According to r2SCAN, a free-standing 0.67 nm thick (110) film of cubic Rh in #225 (5 layers of atoms, upper face decorated with ordered nitrogen adatoms at an areal density of 9.8 nm⁻²) (remark: magnetic here, unlike the bulk, perhaps spuriously; functionals differ widely on its moments) has a maximum atomic magnetic moment of 0.65 μ_B, a minimum local magnetic moment (negative if antiparallel to the largest) of -0.02 μ_B and a sum of local magnetic moments per 6-atom cell of 1.30 μ_B.
At the PBEsol on rescaled r2SCAN geometries level, a free-standing 0.7 nm thick (110) film of tetragonal AlTi in #123 (5 atomic monolayers, Al termination top and bottom, 4-atom cell indexing) (remark: functionals differ widely on its moments) shows a maximum atomic magnetic moment of 0.00 μ_B.
According to r2SCAN, a free-standing 0.69 nm thick (112) film of tetragonal TiAl3 in #139 (D022 structure, 3 atomic layers) (remark: magnetic here, unlike the bulk, perhaps spuriously; functionals differ widely on its moments) has a maximum atomic magnetic moment of 0.82 μ_B, a minimum local magnetic moment (negative if antiparallel to the largest) of -0.01 μ_B and a sum of local magnetic moments per 12-atom cell of 1.97 μ_B.
According to PBEsol on rescaled r2SCAN geometries, a free-standing 0.81 nm diameter [110] nanowire of cubic ZrN in #225 (14 atoms per unit cell, composition Zr7N7) (remark: another spin state competes) has a maximum atomic magnetic moment of 0.37 μ_B, a minimum local magnetic moment (negative if antiparallel to the largest) of -0.05 μ_B and a sum of local magnetic moments per 14-atom cell of 0.59 μ_B.
According to PBEsol on rescaled r2SCAN geometries, a free-standing 1.75 nm thick (100) film of cubic CoSi in #198 (32 atomic layers, both surfaces Co/Si-terminated and cleaved 1.32 Å above the next Co/Si layer) (remark: functionals differ widely on its moments) has a maximum atomic magnetic moment of 0.18 μ_B, a minimum local magnetic moment (negative if antiparallel to the largest) of -0.05 μ_B and a sum of local magnetic moments per 32-atom cell of 0.28 μ_B.
At the r2SCAN level, a free-standing 0.44 nm diameter [100] nanowire of TaAs in I41md (3 atoms per repeat, as TaAs2) (remark: the relaxation wasn't fully converged; magnetic here, unlike the bulk, perhaps spuriously) shows a maximum atomic magnetic moment of 0.70 μ_B, a minimum local magnetic moment (negative if antiparallel to the largest) of -0.07 μ_B and a sum of local magnetic moments per 3-atom cell of 0.56 μ_B.
At the RPBE on rescaled r2SCAN geometries level, a free-standing 0.95 nm diameter [10-10] nanowire of hexagonal Os in #194 (24 atoms per unit cell) (remark: functionals differ widely on its moments) shows a maximum atomic magnetic moment of 0.25 μ_B, a minimum local magnetic moment (negative if antiparallel to the largest) of 0.00 μ_B and a sum of local magnetic moments per 24-atom cell of 1.58 μ_B.
At the PBEsol on rescaled r2SCAN geometries level, a free-standing 0.56 nm diameter [001] nanowire of TiSi2 in Fddd (with a the shortest axis and c the longest, 15 atoms per repeat, as Ti5Si10) (remark: partly reconstructed from the ideal cut) shows a maximum atomic magnetic moment of 0.27 μ_B, a minimum local magnetic moment (negative if antiparallel to the largest) of -0.04 μ_B and a sum of local magnetic moments per 15-atom cell of 0.31 μ_B.
According to PBEsol, cleavage through a sheet of interstitial H in the (0001) plane of hexagonal Co in #194 (H areal density 19.12 nm⁻², i.e. 1 per 2D primitive cell, uncharged cell, interlayer spacing 1.98 Å at the cut) has a maximum local magnetic moment at large rigid separation of 1.76 μ_B.
At the PBEsol on rescaled r2SCAN geometries level, a free-standing 0.47 nm diameter [110] nanowire of cubic AlNi in #221 (6 atoms per unit cell, composition Al3Ni3) (remark: functionals differ widely on its moments; its moments gain little, and may vanish with more k-points) shows a maximum atomic magnetic moment of 0.00 μ_B.
At the r2SCAN level, a free-standing 1.2 nm diameter [110] nanowire of RuAl in Pm-3m (36 atoms per repeat, as Al18Ru18) (remark: magnetic here, unlike the bulk, perhaps spuriously; functionals differ widely on its moments) shows a maximum atomic magnetic moment of 1.26 μ_B, a minimum local magnetic moment (negative if antiparallel to the largest) of -1.25 μ_B and a sum of local magnetic moments per 36-atom cell of 2.57 μ_B.
At the r2SCAN on rescaled PBEsol geometries level, a free-standing 0.46 nm diameter [110] nanowire of cubic Pt in #225 (3 atoms per unit cell) (remark: functionals differ widely on its moments; its moments gain little, and may vanish with more k-points; another spin state competes) shows a maximum atomic magnetic moment of 0.75 μ_B, a minimum local magnetic moment (negative if antiparallel to the largest) of 0.56 μ_B and a sum of local magnetic moments per 3-atom cell of 2.06 μ_B.
According to r2SCAN, cleavage on the (01-12) plane of SiC in P63mc (4H polytype, a cut that shares one atomic plane's atoms between the two sides, with C outermost on both sides) (remark: this cut was chosen for its relaxed work, and a flat one may break fewer bonds) has a max. atomic magnetic moment (rigid opening displacement δ = 1.05 Å) of 0.30 μ_B, a max. atomic magnetic moment (rigid opening displacement δ = 1.4 Å) of 0.56 μ_B, a max. atomic magnetic moment (rigid opening displacement δ = 1.9 Å) of 0.39 μ_B, a max. atomic magnetic moment (rigid opening displacement δ = 2.6 Å) of 0.86 μ_B and a max. atomic magnetic moment (rigid opening displacement δ = 3.6 Å) of 0.52 μ_B.
According to RPBE on rescaled r2SCAN geometries, a free-standing 0.47 nm diameter [111] nanowire of cubic W in #229 (3 atoms per unit cell) (remark: functionals differ widely on its moments; a lower magnetic state may have been missed) has a maximum atomic magnetic moment of 0.00 μ_B.
At the PBEsol on rescaled r2SCAN geometries level, a free-standing 0.68 nm thick (110) film of cubic Ir in #225 (5 layers of atoms, upper face decorated with ordered chlorine adatoms at an areal density of 9.5 nm⁻²) (remark: functionals differ widely on its moments) shows a maximum atomic magnetic moment of 0.00 μ_B.
According to r2SCAN, cleavage through a sheet of interstitial H in the (111) plane of cubic Ge in #227 (H areal density 7.16 nm⁻², i.e. 1 per 2D primitive cell, uncharged cell, interlayer spacing 2.46 Å at the cut) (remark: the electronic state may change as the cut opens; the guests' form in the crystal is probably only metastable) has a max. atomic magnetic moment (rigid opening displacement δ = 0.65 Å) of 0.20 μ_B, a max. atomic magnetic moment (rigid opening displacement δ = 0.9 Å) of 0.23 μ_B, a max. atomic magnetic moment (rigid opening displacement δ = 1.4 Å) of 0.26 μ_B, a max. atomic magnetic moment (rigid opening displacement δ = 2.2 Å) of 0.28 μ_B and a maximum local magnetic moment at large rigid separation of 0.28 μ_B.